DFT results

According to r2SCAN+U, Sr3InCrO6 (R-3c, No. 167) has a maximum spin moment within an atomic sphere of 2.43 μ_B, an average spin splitting in the highest 1 eV of occupied states of 0.003 eV, an average spin splitting in the lowest 1 eV of unoccupied states of 0.013 eV and an energy of the most stable non-altermagnetic spin configuration with respect to the most stable altermagnetic one of 0.2 meV per magnetic atom.

According to r²SCAN, V6Mn5Ir (Immm, No. 71) has an absolute value of the spin moment μS at the Mn site (SOC included) of 2.91 μ_B, an absolute value of the spin moment μS at the Ir site (SOC included) of 0.44 μ_B and a total spin mag. moment incl. SO coupling of 1.19 μB per formula unit.